Simulation summary

## B at the (10-13)[1-210] symmetric tilt grain boundary in hcp Ru, interstitial, 2.25 solute atoms per nm²
r²SCAN results
minimum B-Ru internuclear distance: 2.12 Å
Bader partial charge on the B solute: -0.18 e
grain boundary expansion relative to the clean boundary, measured along the boundary normal: 0.06 Å